transition-state theory on ωB97M-V//r²SCAN+rVV10 predicts that the reaction O-[C4H12NSi]* + Hf(OtBu)4 → O-Hf(OtBu)3* + [C4H12NSi]OtBu (Hf(OtBu)4 = tetrakis(tert-butoxo)hafnium) at a full inhibitor layer of bis(dimethylamino)dimethylsilane (bound by SiMe2(NMe2)2 + H* → SiC4H12N* + C2H7N; 2.1 per nm²) on amorphous SiO2 with 4.1 OH per nm² (1.45 nm² cell, gas at 10 Pa) (remark: not checked against measurements; crowded by its periodic images; one patch of a glass that a learned potential made; the slab has a lower form; with estimated vibrations) has a log10(r_net / s⁻¹) per site at 150 °C, competing reactions neglected of -26.1, a log10(r_net / s⁻¹) per site at 250 °C, competing reactions neglected of -22.3 and a log10(r_net / s⁻¹) per site at 350 °C, competing reactions neglected of -19.7.